Task: estimate the hybrid DFT (HSE06) result for zincblende SeZn [F-43m, #216].
Answer: calculated minimum direct energy gap 2.48 eV
As measured, it has a band gap of 2.7 eV (bulk).